First-principles data

## cubic lithium zinc phosphide LiZnP (F4̄3m)
r2SCANh results
total magnetic moment per atom: 0.0 μB/atom